Calculated properties

| formula | system | method | remark | result |
|---|---|---|---|---|
| gaseous P2 | name: diphosphorus | G0W0@ωB97X-D3(BJ)//ωB97X-D3(BJ) | not checked against measurements | binding energy of occupied level 4 (counted from the highest, with levels of like energy grouped) 21.2 eV |
| reaction Ru(acac)2(CO)2* → Ru(CH3C(O)CHC(CH2)O)(acac)(CO)2* + H* on Ru(10-11) | acac: acetylacetonate | optB88-vdW//rev-vdW-DF2 | the same calculation in rev-vdW-DF2 missed its lab check; close to its periodic image, so may depend on the cell's size | activation barrier from the adsorbed reactant 0.13 eV; energy of the transition state relative to the gas-phase reactant -4.16 eV |
| free-standing (111) slab of polar orthorhombic (Pca21) HfO<sub>2</sub> with 5 cation layers | c-axis polarization, substitution of 2 F for one O on both sides of the slab (4 per side, cell area 45 Å²) | PBEsol on r²SCAN+rVV10 geometries | not checked against measurements; includes the effect of the field from its faces' net charge | excess energy per surface area (mean of both faces, relative to the crystal and free HF and H2O at 0 K) -0.872 J/m²; energy relative to the bulk monoclinic (P21/c) phase and free HF and H2O at 0 K -184.4 meV per cation |
| diamond(111) with F on all top C atoms, one apiece | etch step (*C)3CF + F(g) → (*C)2CF2 + *C• (F• breaking the C-C back bond), simulation cell with a 0.88 nm² cross-section parallel to the surface | HSE06-D3(BJ)//r²SCAN+rVV10 with a CCSD(T) cluster correction | this method missed its lab check on barriers; semilocal DFT tends to lower or remove radicals' barriers | activation barrier (from the adsorbed state) 6.33 eV; transition-state energy (relative to the separated reactants) 6.31 eV |